Computed values

| crystal | space group | case | method | remark | result |
|---|---|---|---|---|---|
| BeCu2SnTe4 | I-4 | - | HSE | - | volume 27.2 Å³/atom |
| ScV5 | Cmmm | on the lattice of ScMo5 | revTPSS | - | calculated band gap 0.00 eV |
| Hf3BN2 | Immm | - | r²SCAN+SOC | doubtful: it includes the strain energy of another functional's geometry | formation energy -1.57 eV/atom |
| RbGaIn2Cl6 | R3 | - | GGA-PBEsol | - | lowest optical phonon at the zone centre (negative if imaginary) 32.92 cm⁻¹; mean electronic relative permittivity 3.620; long-wavelength refractive index (mean over directions) 1.903 |